DFT results

free-standing (100) slab of polar orthorhombic (Pca21) ZrO2 with 6 cation layers, P ∥ c, 1 HCl(ads) per face, 26 Å² cell by r2SCAN+rVV10 (remark: not checked against measurements; sensitive to the arrangement of H; the k-mesh can miss a band edge) → depth of the bulk conduction band minimum below the mean vacuum level of the two faces 4.06 eV
freestanding (210)-oriented antipolar Pbca HfO2 thin film with a thickness of 3 cation layers, orientation given in the axes of a 10.0 × 5.2 × 5.0 Å cell, both faces clean by one-shot HSE06 on r2SCAN+rVV10 orbitals and geometries (remark: not checked against measurements; it may have no barrier to the lower form; only metastable; the k-mesh can miss a band edge) → electron affinity E_ea of the termination with the higher vacuum energy, using the bulk conduction band edge 0.74 eV, E_ea relative to the bulk conduction-band edge (face with the lower vacuum energy) 0.71 eV
a free-standing (112) film of 6 cation layers cut from anatase (I41/amd) TiO2, with 4 H2O taken up on each face per 29 Å² cell by one-shot HSE06 on r2SCAN+rVV10 orbitals and geometries (remark: not checked against measurements; some molecules are loosely bound and turn easily; sensitive to the arrangement of H; one-shot gaps come out too wide in this compound; the k-mesh can miss a band edge) → depth of the bulk conduction band minimum below the mean vacuum level of the two faces 3.90 eV
free-standing (011) slab of polar orthorhombic (Pca21) Hf0.5Zr0.5O2 with 8 cation layers, c as the polar axis, Hf and Zr alternating plane by plane, 2 O removed from each face of the 37 Å² slab cell with 2 F added for each one by one-shot HSE06 on r2SCAN+rVV10 orbitals and geometries (remark: not checked against measurements; the k-mesh can miss a band edge) → depth of the bulk conduction band minimum below the vacuum level of the positive polar face 3.77 eV, E_ea relative to the bulk conduction-band edge (negatively polarised face) 5.44 eV